Computed values

The reaction O-H* + ZnMe2 → O-ZnMe* + CH4 (first ligand exchange) on α-cristobalite SiO2(101) at a hydroxyl coverage of 4.9 nm⁻² (one OH per silanol Si) (1.63 nm² cell) was studied in transition-state theory on r²SCAN+rVV10 (remark: this method missed its lab check on barriers), where its log10 reaction rate (s⁻¹ per free site, from the gas, 1 Torr, 100 °C) equals 1.7, its log10 reaction rate (s⁻¹ per free site, from the gas, 1 Torr, 200 °C) equals 1.6, its log10 reaction rate (s⁻¹ per free site, from the gas, 1 Torr, 300 °C) equals 1.5, its log10 reaction rate (s⁻¹ per free site, from the gas, 1 Torr, 400 °C) equals 1.5, its log10 surface reaction rate constant (s⁻¹, from the adsorbed state, 100 °C) equals 6.0 and its log10 surface reaction rate constant (s⁻¹, from the adsorbed state, 200 °C) equals 7.3. The reaction PH3(g) → PH2* + H* (dissociative adsorption; PH2 goes to the Ga atom and H to the N atom) at two bonded surface atoms (bare Ga and bare N) on clean GaN(11-20) (1.14 nm² cell) was studied in transition-state theory on r²SCAN+rVV10 (remark: this method missed its lab check on barriers), where its log10 reaction rate (s⁻¹ per free site, from the gas, 1 Torr, 700 °C) equals 2.1, its log10 reaction rate (s⁻¹ per free site, from the gas, 1 Torr, 900 °C) equals 2.3, its log10 reaction rate (s⁻¹ per free site, from the gas, 1 Torr, 1100 °C) equals 2.5, its log10 surface reaction rate constant (s⁻¹, from the adsorbed state, 700 °C) equals 7.5, its log10 surface reaction rate constant (s⁻¹, from the adsorbed state, 900 °C) equals 8.5 and its log10 surface reaction rate constant (s⁻¹, from the adsorbed state, 1100 °C) equals 9.2. The reaction C2H2(g) → C2H2* (addition to dangling bonds; one C atom bonds to each site) at the two atoms of one dimer (bare Ge and bare Ge) on otherwise Cl-terminated Ge(001)-(2×1) (2.56 nm² cell) was studied in transition-state theory on RPBE//r²SCAN+rVV10 (remark: r2SCAN+rVV10 missed its lab check on barriers), where its base-10 logarithm of the per-site rate (s⁻¹, per free site) of barrier crossing from the gas at 1 Torr and 400 °C equals 2.4, its base-10 logarithm of the per-site rate (s⁻¹, per free site) of barrier crossing from the gas at 1 Torr and 500 °C equals 2.4, its log10 k_ads→TS (k in s⁻¹) at 300 °C equals 10.5 and its log10 k_ads→TS (k in s⁻¹) at 400 °C equals 10.8. Within transition-state theory on rev-vdW-DF2//r²SCAN+rVV10, the etch step *AsH + HF(g) → F (on 1 Ga) + *AsH-H (HF splitting its H-F bond; once the site has reacted with 1 HF) on bare GaAs(110) (1.35 nm² cell) (remark: not checked against measurements) is found to have a log10 reaction rate (s⁻¹ per free site, from gas, 1 Torr, 250 °C) of 0.0, a log10 reaction rate (s⁻¹ per free site, from gas, 1 Torr, 600 °C) of 1.3, a log10 of the elementary-step rate constant in s⁻¹ from the adsorbed state at T = 25 °C of -6.2, a log10 of the elementary-step rate constant in s⁻¹ from the adsorbed state at T = 250 °C of 2.2 and a log10 of the elementary-step rate constant in s⁻¹ from the adsorbed state at T = 600 °C of 6.8. The reaction NH3 → NH2* + H* (dissociative adsorption) on bare InP(110) surface (1.47 nm² cell) was studied in transition-state theory on RPBE//r²SCAN+rVV10 (remark: r2SCAN+rVV10 missed its lab check on barriers), where its base-10 logarithm of the per-site rate (s⁻¹, per free site) of barrier crossing from the gas at 1 Torr and 300 °C equals -8.5, its base-10 logarithm of the per-site rate (s⁻¹, per free site) of barrier crossing from the gas at 1 Torr and 400 °C equals -6.9, its log10 k_ads→TS (k in s⁻¹) at 100 °C equals -12.1, its log10 k_ads→TS (k in s⁻¹) at 200 °C equals -7.0, its log10 k_ads→TS (k in s⁻¹) at 300 °C equals -3.6 and its log10 k_ads→TS (k in s⁻¹) at 400 °C equals -1.2. The etch step Cl2(g) → 2 Cl (near the surface, with no covalent bond to it), with none of the surface's bonds parted (the first reaction of Cl2 near the C-C dimer bond of (*C)2(*CH)CH) on diamond(100)(2×1) with each dimer atom capped by one H (1.01 nm² cell) was studied in transition-state theory on RPBE//r²SCAN+rVV10 (remark: r2SCAN+rVV10 missed its lab check on barriers; a spin crossing wasn't calculated; another bond may react more easily; its electronic state is in doubt), where its log10 of the rate per empty site in s⁻¹ for gas-phase reactant at 1 Torr crossing the barrier at 25 °C equals -22.7, its log10 of the rate per empty site in s⁻¹ for gas-phase reactant at 1 Torr crossing the barrier at 250 °C equals -11.4 and its log10 of the rate per empty site in s⁻¹ for gas-phase reactant at 1 Torr crossing the barrier at 600 °C equals -5.3. Within transition-state theory on r²SCAN+rVV10, the etch step (*Si)2(*SiH)Si(NH2) + HBr(g) → (*Si)2SiBr(NH2) + *SiH2 (HBr breaking the Si-Si dimer bond) on Si(100)-(2×1), with one NH2 and one H on each dimer, and every NH2 on the same side of the row (1.18 nm² cell) (remark: this method missed its lab check on barriers; a higher saddle may lie on the way) is found to have a log10 reaction rate (s⁻¹ per free site, from gas, 1 Torr, 250 °C) of -0.4 and a log10 reaction rate (s⁻¹ per free site, from gas, 1 Torr, 600 °C) of 1.0. Within transition-state theory on HSE06-D3(BJ)//r²SCAN+rVV10, the etch step (*N)SiF3 + HCl(g) → *NH + SiClF3(g) (HCl breaking the last Si-N back bond; once the site has reacted with 2 HF) on β-Si3N4(0001) surface with 6.0 F atoms and 6.0 NH groups per nm² (1.50 nm² cell) (remark: r2SCAN+rVV10 missed its lab check on barriers) is found to have a log10 reaction rate (s⁻¹ per free site, from gas, 1 Torr, 25 °C) of -17.0, a log10 reaction rate (s⁻¹ per free site, from gas, 1 Torr, 250 °C) of -8.7, a log10 reaction rate (s⁻¹ per free site, from gas, 1 Torr, 600 °C) of -4.3, a log10 of the elementary-step rate constant in s⁻¹ from the adsorbed state at T = 25 °C of -12.5, a log10 of the elementary-step rate constant in s⁻¹ from the adsorbed state at T = 250 °C of -2.5 and a log10 of the elementary-step rate constant in s⁻¹ from the adsorbed state at T = 600 °C of 2.8. The ligand transfer F* + TiCl4 → Cl* + TiFCl3, which hands Cl to a top Al atom (originally bonded to 3 O and 3 F; already with 1 Cl in place of as many F) on fluorine-passivated α-Al2O3(0001) with 15.3 fluorine atoms per nm² (1.37 nm² cell) was studied in transition-state theory on rev-vdW-DF2//r²SCAN+rVV10 (remark: r2SCAN+rVV10 missed its lab check on barriers; a higher saddle may lie on the way; a surface atom is also pulled from its site; the products lie above the transition state), where its log10 of the rate per empty site in s⁻¹ for gas-phase reactant at 1 Torr crossing the barrier at 150 °C equals -16.2, its log10 of the rate per empty site in s⁻¹ for gas-phase reactant at 1 Torr crossing the barrier at 250 °C equals -12.6, its log10 of the rate per empty site in s⁻¹ for gas-phase reactant at 1 Torr crossing the barrier at 350 °C equals -10.1, its log10 k_ads→TS (s⁻¹) at 150 °C, adsorbed state as reactant equals -8.2, its log10 k_ads→TS (s⁻¹) at 250 °C, adsorbed state as reactant equals -4.0 and its log10 k_ads→TS (s⁻¹) at 350 °C, adsorbed state as reactant equals -1.2. Within transition-state theory on rev-vdW-DF2//r²SCAN+rVV10, the ligand transfer F* + HI → I* + HF, which hands I to a top Hf atom (originally bonded to 6 F) on a-HfF4 (1.39 nm² cell) (remark: r2SCAN+rVV10 missed its lab check on barriers; one site of one small amorphous model; the products lie above the transition state) is found to have a log10 of the rate per empty site in s⁻¹ for gas-phase reactant at 1 Torr crossing the barrier at 150 °C of -0.8, a log10 of the rate per empty site in s⁻¹ for gas-phase reactant at 1 Torr crossing the barrier at 250 °C of -0.3, a log10 of the rate per empty site in s⁻¹ for gas-phase reactant at 1 Torr crossing the barrier at 350 °C of 0.1, a log10 k_ads→TS (s⁻¹) at 150 °C, adsorbed state as reactant of 6.3, a log10 k_ads→TS (s⁻¹) at 250 °C, adsorbed state as reactant of 7.5 and a log10 k_ads→TS (s⁻¹) at 350 °C, adsorbed state as reactant of 8.3. The reaction SiCl3CH3(g) → SiCl2CH3* + Cl* (dissociative adsorption; SiCl2CH3 goes to the C atom and Cl to the Si atom) at two bonded surface atoms (bare Si and bare C) on otherwise H-covered 4H-SiC(11-20) (1.07 nm² cell) was studied in transition-state theory on HSE06-D3(BJ)//r²SCAN+rVV10 with a ωB97M-V cluster correction (remark: r2SCAN+rVV10 missed its lab check on barriers), where its log10 reaction rate (s⁻¹ per free site, from the gas, 1 Torr, 1100 °C) equals 1.1, its log10 reaction rate (s⁻¹ per free site, from the gas, 1 Torr, 1350 °C) equals 1.1, its log10 reaction rate (s⁻¹ per free site, from the gas, 1 Torr, 1600 °C) equals 1.1, its log10 surface reaction rate constant (s⁻¹, from the adsorbed state, 1100 °C) equals 9.6, its log10 surface reaction rate constant (s⁻¹, from the adsorbed state, 1350 °C) equals 9.9 and its log10 surface reaction rate constant (s⁻¹, from the adsorbed state, 1600 °C) equals 10.1. Within transition-state theory on rev-vdW-DF2//r²SCAN+rVV10, the reaction AsH3(g) → AsH2* + H* (dissociative adsorption; AsH2 goes to the In atom and H to the As atom) at two bonded surface atoms (bare In and bare As) on clean InAs(110) (1.57 nm² cell) (remark: r2SCAN+rVV10 missed its lab check on barriers) is found to have a base-10 logarithm of the per-site rate (s⁻¹, per free site) of barrier crossing from the gas at 1 Torr and 400 °C of -2.7, a base-10 logarithm of the per-site rate (s⁻¹, per free site) of barrier crossing from the gas at 1 Torr and 550 °C of -1.6, a base-10 logarithm of the per-site rate (s⁻¹, per free site) of barrier crossing from the gas at 1 Torr and 700 °C of -0.9, a log10 k_ads→TS (k in s⁻¹) at 400 °C of 4.2, a log10 k_ads→TS (k in s⁻¹) at 550 °C of 5.7 and a log10 k_ads→TS (k in s⁻¹) at 700 °C of 6.7. Within transition-state theory on rev-vdW-DF2//r²SCAN+rVV10, the reaction SiH3CH3(g) → SiH2CH3* + H* (dissociative adsorption) at the two atoms of one dimer (bare Ge and bare Ge) on clean Si(001) (2×1) with two atomic layers of Ge on top (2.36 nm² cell) (remark: r2SCAN+rVV10 missed its lab check on barriers; a lower path may exist) is found to have a base-10 logarithm of the per-site rate (s⁻¹, per free site) of barrier crossing from the gas at 1 Torr and 400 °C of -1.0, a base-10 logarithm of the per-site rate (s⁻¹, per free site) of barrier crossing from the gas at 1 Torr and 600 °C of -0.2, a base-10 logarithm of the per-site rate (s⁻¹, per free site) of barrier crossing from the gas at 1 Torr and 800 °C of 0.3, a base-10 logarithm of the per-site rate (s⁻¹, per free site) of barrier crossing from the gas at 1 Torr and 1000 °C of 0.7, a log10 k_ads→TS (k in s⁻¹) at 400 °C of 6.8 and a log10 k_ads→TS (k in s⁻¹) at 600 °C of 8.0. The ligand transfer F* + SiHCl3 → Cl* + SiHFCl2, which hands Cl to a top La atom (originally bonded to 9 F) on LaF3(0001) (1.33 nm² cell) was studied in transition-state theory on r²SCAN+rVV10 (remark: this method missed its lab check on barriers; a higher saddle may lie on the way; other bonds change too), where its log10 of the rate per empty site in s⁻¹ for gas-phase reactant at 1 Torr crossing the barrier at 350 °C equals 4.4, its log10 k_ads→TS (s⁻¹) at 150 °C, adsorbed state as reactant equals 10.1, its log10 k_ads→TS (s⁻¹) at 250 °C, adsorbed state as reactant equals 10.6 and its log10 k_ads→TS (s⁻¹) at 350 °C, adsorbed state as reactant equals 11.0. The reaction Ge2H6(g) → Ge2H5* + H* (dissociative adsorption; Ge2H5 goes to the Sn atom and H to the Ge atom) at neighbouring atoms of two dimers in one row (bare Ge and bare Sn) on 2×1 reconstruction of the clean Ge(001) surface (2.56 nm² cell) was studied in transition-state theory on rev-vdW-DF2//r²SCAN+rVV10 (remark: r2SCAN+rVV10 missed its lab check on barriers), where its base-10 logarithm of the per-site rate (s⁻¹, per free site) of barrier crossing from the gas at 1 Torr and 300 °C equals 0.7, its base-10 logarithm of the per-site rate (s⁻¹, per free site) of barrier crossing from the gas at 1 Torr and 400 °C equals 0.9, its base-10 logarithm of the per-site rate (s⁻¹, per free site) of barrier crossing from the gas at 1 Torr and 500 °C equals 1.0, its log10 k_ads→TS (k in s⁻¹) at 300 °C equals 8.0, its log10 k_ads→TS (k in s⁻¹) at 400 °C equals 8.6 and its log10 k_ads→TS (k in s⁻¹) at 500 °C equals 9.1. Within transition-state theory on r²SCAN+rVV10, the reaction SiH4(g) + H* → SiH3* + H2(g) (exchange with a surface group; the molecule's Si atom gives one of its own H atoms to the leaving group, and takes the surface's) at a surface N adatom on H-covered InN(0001)-(2×2) surface with N adatoms (1.30 nm² cell) (remark: not checked against measurements; a higher saddle may lie on the way) is found to have a base-10 logarithm of the per-site rate (s⁻¹, per free site) of barrier crossing from the gas at 1 Torr and 400 °C of -8.0, a base-10 logarithm of the per-site rate (s⁻¹, per free site) of barrier crossing from the gas at 1 Torr and 550 °C of -5.2, a base-10 logarithm of the per-site rate (s⁻¹, per free site) of barrier crossing from the gas at 1 Torr and 700 °C of -3.1, a log10 of the rate coefficient in s⁻¹ for the barrier crossing out of an intermediate at 400 °C of -9.9, a log10 of the rate coefficient in s⁻¹ for the barrier crossing out of an intermediate at 550 °C of -5.3 and a log10 of the rate coefficient in s⁻¹ for the barrier crossing out of an intermediate at 700 °C of -2.0. Within transition-state theory on RPBE//r²SCAN+rVV10, the reaction N2H4 → NHNH2* + H* (dissociative adsorption) on adsorbate-free Ag(111) (1.15 nm² cell) (remark: r2SCAN+rVV10 missed its lab check on barriers) is found to have a base-10 logarithm of the per-site rate (s⁻¹, per free site) of barrier crossing from the gas at 1 Torr and 100 °C of -18.4, a base-10 logarithm of the per-site rate (s⁻¹, per free site) of barrier crossing from the gas at 1 Torr and 200 °C of -13.9, a base-10 logarithm of the per-site rate (s⁻¹, per free site) of barrier crossing from the gas at 1 Torr and 300 °C of -10.8 and a base-10 logarithm of the per-site rate (s⁻¹, per free site) of barrier crossing from the gas at 1 Torr and 400 °C of -8.7. The etch step F2(g) → F (near the surface, with no covalent bond to it) + F (on 1 Mo) (F2 breaking its F-F bond) on clean α-MoO3(010) surface (1.29 nm² cell) was studied in transition-state theory on HSE06-D3(BJ)//r²SCAN+rVV10 (remark: not checked against measurements; the slab may be too thin), where its log10 of the rate per empty site in s⁻¹ for gas-phase reactant at 1 Torr crossing the barrier at 25 °C equals -20.2, its log10 of the rate per empty site in s⁻¹ for gas-phase reactant at 1 Torr crossing the barrier at 250 °C equals -10.5 and its log10 of the rate per empty site in s⁻¹ for gas-phase reactant at 1 Torr crossing the barrier at 600 °C equals -5.1. Within transition-state theory on rev-vdW-DF2//r²SCAN+rVV10, the ligand transfer F* + BCl3 → Cl* + BFCl2, which hands Cl to a top Zr atom (originally bonded to 5 F and 3 O; already with 1 Cl in place of as many F) on ZrO2(-111) (monoclinic, fluorinated surface, 18.0 F/nm²) (1.33 nm² cell) (remark: r2SCAN+rVV10 missed its lab check on barriers; a lower path may exist; a surface atom is also pulled from its site; the starting surface has a lower form; the surface is metastable, as it has a lower form) is found to have a log10 of the rate per empty site in s⁻¹ for gas-phase reactant at 1 Torr crossing the barrier at 150 °C of -5.5, a log10 of the rate per empty site in s⁻¹ for gas-phase reactant at 1 Torr crossing the barrier at 250 °C of -4.3, a log10 of the rate per empty site in s⁻¹ for gas-phase reactant at 1 Torr crossing the barrier at 350 °C of -3.5, a log10 k_ads→TS (s⁻¹) at 150 °C, adsorbed state as reactant of 1.8, a log10 k_ads→TS (s⁻¹) at 250 °C, adsorbed state as reactant of 3.6 and a log10 k_ads→TS (s⁻¹) at 350 °C, adsorbed state as reactant of 4.8. Within transition-state theory on r²SCAN+rVV10, the reaction H2 → H* + H* (dissociative adsorption) on adsorbate-free Al(111) (1.10 nm² cell) (remark: this method missed its lab check on barriers) is found to have a base-10 logarithm of the per-site rate (s⁻¹, per free site) of barrier crossing from the gas at 1 Torr and 100 °C of -8.0, a base-10 logarithm of the per-site rate (s⁻¹, per free site) of barrier crossing from the gas at 1 Torr and 200 °C of -5.4, a base-10 logarithm of the per-site rate (s⁻¹, per free site) of barrier crossing from the gas at 1 Torr and 300 °C of -3.7 and a base-10 logarithm of the per-site rate (s⁻¹, per free site) of barrier crossing from the gas at 1 Torr and 400 °C of -2.5. Within transition-state theory on HSE06-D3(BJ)//r²SCAN+rVV10, the reaction H2Se(g) → SeH* + H* (dissociative adsorption; SeH goes to the Ga atom and H to the P atom) at two bonded surface atoms (bare Ga and bare P) on clean GaP(110) (1.25 nm² cell) (remark: r2SCAN+rVV10 missed its lab check on barriers) is found to have a log10 reaction rate (s⁻¹ per free site, from the gas, 1 Torr, 550 °C) of 4.5, a log10 reaction rate (s⁻¹ per free site, from the gas, 1 Torr, 700 °C) of 4.3, a log10 surface reaction rate constant (s⁻¹, from the adsorbed state, 400 °C) of 8.0, a log10 surface reaction rate constant (s⁻¹, from the adsorbed state, 550 °C) of 9.0 and a log10 surface reaction rate constant (s⁻¹, from the adsorbed state, 700 °C) of 9.7. Within transition-state theory on rev-vdW-DF2//r²SCAN+rVV10, the reaction O-Zr(C5H5)(NMe2)2* + H2O → O-Zr(C5H5)(NMe2)(OH)* + HNMe2 (co-reactant's ligand exchange; following O-H* + ZrCp(NMe2)3 → O-Zr(C5H5)(NMe2)2* + HNMe2; the grafted Zr is bonded to two O of the surface) on amorphous InGaZnO4 with 6.9 OH per nm² (1.16 nm² cell) (remark: r2SCAN+rVV10 missed its lab check on barriers; a higher saddle may lie on the way; a lower path may exist; one patch of a glass that a learned potential made; the products lie above the transition state; the saddle may be that of another motion) is found to have a base-10 logarithm of the per-site rate (s⁻¹, per free site) of barrier crossing from the gas at 1 Torr and 100 °C of 3.5, a base-10 logarithm of the per-site rate (s⁻¹, per free site) of barrier crossing from the gas at 1 Torr and 200 °C of 3.3, a base-10 logarithm of the per-site rate (s⁻¹, per free site) of barrier crossing from the gas at 1 Torr and 300 °C of 3.2, a base-10 logarithm of the per-site rate (s⁻¹, per free site) of barrier crossing from the gas at 1 Torr and 400 °C of 3.1, a log10 k_ads→TS (k in s⁻¹) at 100 °C of 3.6 and a log10 k_ads→TS (k in s⁻¹) at 200 °C of 5.7. The etch step CH2F2(g) → CH2F (on 1 O and 1 Sr) + F (on 2 Sr), with the surface's Ti-O and Sr-O parted (CH2F2 breaking its C-F bond) on adsorbate-free, SrO-terminated (001) slab of tetragonal SrTiO3 (1.21 nm² cell) was studied in transition-state theory on r²SCAN+rVV10 (remark: not checked against measurements), where its log10 of the rate per empty site in s⁻¹ for gas-phase reactant at 1 Torr crossing the barrier at 25 °C equals -20.7, its log10 of the rate per empty site in s⁻¹ for gas-phase reactant at 1 Torr crossing the barrier at 250 °C equals -11.0, its log10 of the rate per empty site in s⁻¹ for gas-phase reactant at 1 Torr crossing the barrier at 600 °C equals -5.6, its log10 k_ads→TS (s⁻¹) at 25 °C, adsorbed state as reactant equals -18.5, its log10 k_ads→TS (s⁻¹) at 250 °C, adsorbed state as reactant equals -5.3 and its log10 k_ads→TS (s⁻¹) at 600 °C, adsorbed state as reactant equals 1.8. Within transition-state theory on r²SCAN+rVV10, the reaction S-H* + TiCl4 → S-TiCl3* + HCl (first ligand exchange) on zinc-blende ZnS(110), one H2S per top Zn site, one third split into SH and H (1.22 nm² cell) (remark: this method missed its lab check on barriers; the reference surface relaxed to a lower form) is found to have a base-10 logarithm of the per-site rate (s⁻¹, per free site) of barrier crossing from the gas at 1 Torr and 100 °C of -0.7, a base-10 logarithm of the per-site rate (s⁻¹, per free site) of barrier crossing from the gas at 1 Torr and 200 °C of -0.4, a base-10 logarithm of the per-site rate (s⁻¹, per free site) of barrier crossing from the gas at 1 Torr and 300 °C of -0.2, a base-10 logarithm of the per-site rate (s⁻¹, per free site) of barrier crossing from the gas at 1 Torr and 400 °C of 0.0, a log10 k_ads→TS (k in s⁻¹) at 100 °C of 3.5 and a log10 k_ads→TS (k in s⁻¹) at 200 °C of 5.3. The reaction (O)2InMe* + H2O → (O)2In(OH)* + CH4 (co-reactant's ligand exchange; following O-H* + InMe3 → O-InMe2* + CH4 and then O-H* + O-InMe2* → (O)2InMe* + CH4; the grafted In is bonded to three O of the surface) on hydroxylated cubic bixbyite In2O3(111) with 3.4 bridging OH groups per nm² (1.78 nm² cell) was studied in transition-state theory on rev-vdW-DF2//r²SCAN+rVV10 (remark: r2SCAN+rVV10 missed its lab check on barriers; the barrier may be largely the molecule's release from another site), where its base-10 logarithm of the per-site rate (s⁻¹, per free site) of barrier crossing from the gas at 1 Torr and 100 °C equals -10.5, its base-10 logarithm of the per-site rate (s⁻¹, per free site) of barrier crossing from the gas at 1 Torr and 200 °C equals -7.8, its base-10 logarithm of the per-site rate (s⁻¹, per free site) of barrier crossing from the gas at 1 Torr and 300 °C equals -6.1, its base-10 logarithm of the per-site rate (s⁻¹, per free site) of barrier crossing from the gas at 1 Torr and 400 °C equals -4.8, its log10 k_ads→TS (k in s⁻¹) at 100 °C equals -8.5 and its log10 k_ads→TS (k in s⁻¹) at 200 °C equals -3.8. Within transition-state theory on r²SCAN+rVV10, the etch step CF4(g) → CF3 (on 1 O) + F (on 1 W) (CF4 breaking its C-F bond) on m-WO3(001), clean surface (1.08 nm² cell) (remark: not checked against measurements; a lower path may exist) is found to have a log10 of the rate per empty site in s⁻¹ for gas-phase reactant at 1 Torr crossing the barrier at 25 °C of -35.2, a log10 of the rate per empty site in s⁻¹ for gas-phase reactant at 1 Torr crossing the barrier at 250 °C of -19.3, a log10 of the rate per empty site in s⁻¹ for gas-phase reactant at 1 Torr crossing the barrier at 600 °C of -10.7, a log10 k_ads→TS (s⁻¹) at 25 °C, adsorbed state as reactant of -30.8, a log10 k_ads→TS (s⁻¹) at 250 °C, adsorbed state as reactant of -12.5 and a log10 k_ads→TS (s⁻¹) at 600 °C, adsorbed state as reactant of -2.7.